| formula | space group | system | functional | remark | result |
|---|---|---|---|---|---|
| PdAg₆Au₂In₃ | P3m1 | with the lattice vectors of PdNi₆Au₂In₃ | DFT-PBEsol | - | mean distance to the closest neighbouring atom 2.610 Å; average first-shell bond length around the Ag site 2.719 Å |
| In2AlPAs2 | Pm | +2% uniaxial strain along [001], other dimensions held | DFT (r2SCAN) | - | mean distance to the closest neighbouring atom 2.521 Å; minimum distance from Al to its nearest neighbors 2.389 Å; maximum first-shell bond length around aluminum 2.567 Å |
| Ti2NiSi2 | P4/mbm | on the lattice of Ti2IrSi2 | DFT (r2SCAN) | - | mean distance to the closest neighbouring atom 2.450 Å; ⟨d⟩ from the Ni site to its 4 NNs 2.365 Å |
| Ni₇Mg | Fm3̄m | (001) plane strained biaxially by +1%, remaining dimensions unchanged | DFT-PBEsol | - | mean distance to the closest neighbouring atom 2.501 Å; minimum distance from Ni to its nearest neighbors 2.501 Å; maximum first-shell bond length around nickel 2.513 Å |
| Ti₄TaC₅ | I4/m | with the lattice vectors of Zr₄TaC₅ | DFT (r2SCAN) | - | mean distance to the closest neighbouring atom 2.304 Å; ⟨d⟩ from the Ti site to its 6 NNs 2.330 Å |
| BaNiF₆ | R3̄m | (0001) plane strained biaxially by +4.5%, remaining dimensions unchanged | hybrid DFT (HSE06) | - | mean distance to the closest neighbouring atom 1.911 Å; minimum distance from Ba to its nearest neighbors 2.828 Å; maximum first-shell bond length around barium 3.017 Å |
| L12 Fe₃Ge | - | uniaxially strained by +2% along [001], zero transverse strain | DFT-PBEsol | - | mean distance to the closest neighbouring atom 2.534 Å; minimum distance from Ge to its nearest neighbors 2.534 Å; maximum first-shell bond length around germanium 2.560 Å |
| Ti₄C₂TeSe | P6̄m2 | with the lattice vectors of Zr₄C₂TeSe | DFT (r2SCAN) | - | mean distance to the closest neighbouring atom 2.461 Å; ⟨d⟩ from the Ti site to its 3 NNs 2.296 Å |
| Zn4SbP3Br4 | Cm | on the lattice of Zn4SbP3I4 | r2SCAN+D3(BJ) | - | mean distance to the closest neighbouring atom 2.392 Å; ⟨d⟩ from the Br site to its 2 NNs 2.463 Å |
| NiAs-type NbS | - | uniaxially strained by -2.25% along [112̄0], zero transverse strain | DFT (r2SCAN) | - | mean distance to the closest neighbouring atom 2.508 Å; minimum distance from Nb to its nearest neighbors 2.508 Å; maximum first-shell bond length around niobium 2.510 Å |
| Ru₄FeAl₃ | P4/mmm | uniaxially strained by -2.25% along [001], zero transverse strain | DFT-PBEsol | - | mean distance to the closest neighbouring atom 2.536 Å; minimum distance from Ru to its nearest neighbors 2.530 Å; maximum first-shell bond length around ruthenium 2.953 Å |
| GeBi₂Te₄ | R3̄m | uniaxially strained by -3.6% along [112̄0], zero transverse strain | r2SCAN+rVV10 | - | mean distance to the closest neighbouring atom 2.989 Å; minimum distance from Bi to its nearest neighbors 3.018 Å; maximum first-shell bond length around bismuth 3.245 Å |
| Ti₃Sn | P6₃/mmc | with the lattice vectors of Hf₃Sn | DFT-PBEsol | - | mean distance to the closest neighbouring atom 3.032 Å; ⟨d⟩ from the Ti site to its 12 NNs 3.089 Å |
| Nb₂MoWSe₈ | Pm | (001) plane strained biaxially by +2%, remaining dimensions unchanged | r2SCAN+D3(BJ) | doubtful: the cell's symmetry or starting geometry may have kept it from a lower structure | mean distance to the closest neighbouring atom 2.575 Å |
| NpSi₂ | C2/c | uniaxially strained by +3.6% along [010], zero transverse strain | DFT-PBEsol | - | mean distance to the closest neighbouring atom 2.519 Å; minimum distance from Np to its nearest neighbors 2.971 Å; maximum first-shell bond length around neptunium 3.082 Å |
| SiO2 | P21 | +3% shear strain between [100] and [010] | DFT (r2SCAN) | - | mean distance to the closest neighbouring atom 1.607 Å; minimum distance from O to its nearest neighbors 1.602 Å; maximum first-shell bond length around oxygen 1.615 Å |